We ran LDA on 2H-tantalum diselenide and found that its density of states within about 0.4 eV of the Fermi level is 0.666 states/eV per atom.
We ran HSE06 on a neutral Ge vacancy defect (site 2 of 3) in AuIr3Ca2Ge4 (space group P-4m2) (40-site supercell) and found that its density of states within about 0.4 eV of the Fermi level is 0.456 states/eV per atom.
We ran HSE06 on AuNbTi (space group P4/nmm) and found that its density of states within about 0.4 eV of the Fermi level is 0.705 states/eV per atom.
We ran HISS on Ta6Mo5Co (space group Immm) and found that its density of states within about 0.4 eV of the Fermi level is 0.462 states/eV per atom.
When Y substituting for La in LaCoIn5 (space group P4/mmm) (1 in 4) is calculated with PBEsol, the density of states within about 0.4 eV of the Fermi level is 0.462 states/eV per atom.
When a neutral B vacancy defect (4-fold site) in VB3 (space group R-3m) (32-site supercell) is calculated with HSE06, the density of states within about 0.4 eV of the Fermi level is 0.222 states/eV per atom.
When Si at the Pd position in 1T-palladium ditelluride (on 1 of 9 sublattice sites) is calculated with r2SCAN, the density of states within about 0.4 eV of the Fermi level is 0.423 states/eV per atom.
When neutral Zn on the Nb site (site 2 of 5) in ZnWNb14 (space group P4/mmm) (32-site supercell) is calculated with r2SCAN+SOC, the density of states within about 0.4 eV of the Fermi level is 0.970 states/eV per atom.
We ran PBEsol on CaLi2Ge (space group Fm-3m) and found that its density of states within about 0.4 eV of the Fermi level is 0.119 states/eV per atom.
When W substituting for Cr in Mo7Cr (space group R-3m) (1 in 4) is calculated with PBEsol, the density of states within about 0.4 eV of the Fermi level is 0.722 states/eV per atom.
We ran TASK on Re at the Mn position in MnCuIn2S4 (space group I-42m) (on 1 of 4 sublattice sites) and found that its density of states within about 0.4 eV of the Fermi level is 0.270 states/eV per atom, its spin polarisation near the Fermi level is -25.42 %, its net spin moment of the cell is 15.48 μB and its largest spin moment on one atom is 4.439 μB.
When Au at the Ru position (site 2 of 2) in six-layer hexagonal barium ruthenate (on 1 of 6 sublattice sites) is calculated with BEEF-vdW, the density of states within about 0.4 eV of the Fermi level is 0.673 states/eV per atom.
We ran SOGGA on a neutral Zn vacancy defect (site 3 of 5) in Zn15Cu (space group P-6m2) (48-site supercell) and found that its density of states within about 0.4 eV of the Fermi level is 0.199 states/eV per atom.
When GaAlTiCd (space group Pmm2) is calculated with r2SCAN, the density of states within about 0.4 eV of the Fermi level is 0.345 states/eV per atom.
When a neutral Pt-on-Ni antisite (next to 4 Fe, 2 Ni, 2 Pd and 4 Pt) in Fe3Pt4PdNi4 (space group Pm) (24-atom cell) is calculated with r2SCAN, the density of states within about 0.4 eV of the Fermi level is 0.647 states/eV per atom, the spin polarisation near the Fermi level is -53.60 %, the net spin moment of the cell is 30.52 μB and the largest spin moment on one atom is 3.461 μB.
When In at the Zn position in Zn2RuSc2 (space group I4/mmm) (on 1 of 10 sublattice sites) is calculated with r2SCAN-L, the density of states within about 0.4 eV of the Fermi level is 0.418 states/eV per atom.